the gas-phase dissociative ionization e⁻ + nPrCOOH → CH3CH2CHC(O)OH + H⁺ + 2 e⁻ (parent molecule: butyric acid) was studied in PBE0-D3(BJ)//ωB97X-D3(BJ), where its thermochemical threshold energy at 0 K equals 17.42 eV.
Within r²SCAN, orthorhombic AlZr3N (No. 63) (r2SCAN structure, axes a < c < b) is found to have a mean Fermi velocity of 4.49 ×10⁵ m/s.